| formula | space group | case | method | remark | E_surf [J/m²] |
|---|---|---|---|---|---|
| (001) PdCoSi2 surface | P21 | slab thickness = 9.2 Å | PET-OMat-S (machine-learned potential) | - | 1.11 |
| (100) marcasite-type NiSb2 surface | - | slab thickness = 10.4 Å | LDA | doubtful: it includes the strain energy of another functional's geometry | 1.41 |